Computed values

According to r²SCAN, cleavage along the (211) plane of sodium chloride in Fm-3m (stepped fracture surface, lateral cell size 7.92 Å by 9.69 Å) (remark: not checked against measurements) has a relaxed work of separation W_sep for the lowest-energy structure found with r2SCAN (both surfaces combined) of 0.914 J m⁻².